The (0001) surface of Zr30In5CBi18 (space group P-31m) was studied in r2SCAN meta-GGA, where its surface energy equals 1.03 J/m2.
Within HSE06 hybrid DFT, MgZn2O3 (space group Cc) is found to have a volume of 11.9 Å³/atom.
MgRu2OsSi4 (space group P-1) was studied in HSE06 hybrid DFT, where its computed band gap equals 0.71 eV.
In the lab, NiFe2O4 (inverse spinel, Fd-3m) shows an ordered moment of 4.73 μB (for Fe, octahedral B site, neutron diffraction). In the lab, NiFe2O4 (spinel, Fd-3m) shows a saturation magnetisation of 0.34 T (298 K). NiFe2O4 (space group Imma) was studied in r2SCAN meta-GGA, where its largest atomic moment equals 3.81 μB, its magnetisation equals 0.32 T and its lead of parallel spins over the best other order equals -276 meV per magnetic atom.